First-principles data

[DD-PBE0] molecule of N2 occupying an interstice in an amorphous oxide of Ga and Zn in the atomic ratio 5:1, Fermi level at the bottom of the conduction band, with N2 gas as the reference state (remark: a learned potential made the glass; not checked against measurements; without dispersion): standard deviation over sites beside voids of the formation energy (charge 0) = 0.35 eV
[DD-PBE0] molecule of O2 occupying an interstice in an amorphous oxide of Ga and Zn in the atomic ratio 2:1, Fermi level at the bottom of the conduction band, with O2 gas as the reference state (remark: a learned potential made the glass; not checked against measurements, and a related check on crystals missed; without dispersion): standard deviation over sites beside voids of the formation energy (charge 0) = 0.36 eV, standard deviation over sites beside voids of the formation energy (charge -1) = 0.32 eV, standard deviation over sites beside voids of the formation energy (charge -2) = 0.49 eV